DFT results

Task: estimate the r2SCAN+U result for CoCs2O3 [#64].
Answer: closest Co–O contact distance 1.75 Å and closest Cs–O contact distance 3.03 Å

Q: What does DFT (r2SCAN) give for Al5Ir [#140]?
A: The closest Ir–Al contact distance is 2.42 Å.

Task: estimate the DFT (r2SCAN) result for Rh2PbTl2O6 [#12].
Answer: closest Rh–O contact distance 2.06 Å, closest Pb–O contact distance 2.24 Å and closest Tl–O contact distance 2.72 Å

Task: estimate the r2SCAN+rVV10 result for La2YCuTe5 [Cmc21].
Answer: closest Cu–Te contact distance 2.60 Å, closest Y–Te contact distance 2.92 Å and closest La–Te contact distance 3.22 Å

Q: What does DFT (r2SCAN) give for CaMg2Ag4Al [R-3m]?
A: The closest Ag–Al contact distance is 2.62 Å, the closest Mg–Ag contact distance is 2.76 Å and the closest Ca–Ag contact distance is 3.15 Å.

Task: estimate the r2SCAN+rVV10 result for Cu2KCs2Br6 [#12].
Answer: closest Cu–Br contact distance 2.32 Å, closest K–Br contact distance 3.17 Å and closest Cs–Br contact distance 3.60 Å

Task: estimate the DFT (r2SCAN) result for GaNi5Ti6 [#2].
Answer: closest Ti–Ni contact distance 2.38 Å and closest Ti–Ga contact distance 2.65 Å

Task: estimate the r2SCAN+U result for MnFe2(PO4)2·2H2O [#2].
Answer: closest H–O contact distance 0.99 Å, closest P–O contact distance 1.53 Å, closest Fe–O contact distance 2.06 Å and closest Mn–O contact distance 2.12 Å

Task: estimate the r2SCAN+rVV10 result for Ti8BaS16 [#164].
Answer: closest Ti–S contact distance 2.40 Å and closest Ba–S contact distance 3.12 Å

Q: What does DFT (r2SCAN) give for Rb2C2 [#62]?
A: The closest C–C contact distance is 1.26 Å and the closest Rb–C contact distance is 3.11 Å.

Q: What does DFT (r2SCAN) give for CeLa2Rb2O6 [#12]?
A: The closest Ce–O contact distance is 2.23 Å, the closest La–O contact distance is 2.40 Å and the closest Rb–O contact distance is 2.98 Å.

Q: What does DFT (r2SCAN) give for Rh2Y3Ge4 [#12]?
A: The closest Rh–Ge contact distance is 2.43 Å and the closest Y–Ge contact distance is 2.93 Å.

Q: What does DFT (r2SCAN) give for PdPt2Te2 [P-1]?
A: The closest Pt–Te contact distance is 2.58 Å and the closest Pd–Te contact distance is 2.59 Å.

Task: estimate the DFT (r2SCAN) result for ZrMnPt6 [P4/mmm].
Answer: closest Mn–Pt contact distance 2.78 Å, closest Pt–Pt contact distance 2.78 Å and closest Zr–Pt contact distance 2.81 Å

Task: estimate the DFT (r2SCAN) result for Ga6Pt9Ca2 [#191].
Answer: closest Pt–Ga contact distance 2.53 Å and closest Ca–Pt contact distance 3.22 Å

Q: What does DFT (r2SCAN) give for Ba6IrAu3 [P21/c]?
A: The closest Ba–Ir contact distance is 2.99 Å and the closest Ba–Au contact distance is 3.23 Å.

Task: estimate the DFT (r2SCAN) result for Al2GaCu2Ba [#63].
Answer: closest Cu–Al contact distance 2.51 Å, closest Cu–Ga contact distance 2.61 Å and closest Ba–Ga contact distance 3.37 Å

Task: estimate the DFT (r2SCAN) result for Sc2Pd9Sb [P4/mmm].
Answer: closest Sc–Pd contact distance 2.78 Å, closest Pd–Pd contact distance 2.80 Å and closest Pd–Sb contact distance 2.82 Å

Q: What does DFT (r2SCAN) give for Al2Rh3Hf [#123]?
A: The closest Rh–Al contact distance is 2.58 Å and the closest Hf–Rh contact distance is 2.83 Å.

Task: estimate the DFT (r2SCAN) result for Al13Pt9Sr4 [#187].
Answer: closest Pt–Al contact distance 2.49 Å and closest Sr–Pt contact distance 3.22 Å

Q: What does DFT (r2SCAN) give for HfTi2Ni4As4 [Pm]?
A: The closest Ni–As contact distance is 2.34 Å, the closest Ti–As contact distance is 2.49 Å and the closest Hf–As contact distance is 2.68 Å.

Task: estimate the DFT (r2SCAN) result for VMgRbO4 [#216].
Answer: closest V–O contact distance 1.70 Å, closest Mg–O contact distance 1.90 Å and closest Rb–O contact distance 3.47 Å

Q: What does DFT (r2SCAN) give for Pt3Zr3As4 [#220]?
A: The closest Pt–As contact distance is 2.56 Å and the closest Zr–Pt contact distance is 2.77 Å.

Task: estimate the r2SCAN+U result for KCu4MgV3O13 [P21/m].
Answer: closest V–O contact distance 1.66 Å, closest Cu–O contact distance 1.92 Å, closest Mg–O contact distance 2.01 Å and closest K–O contact distance 2.79 Å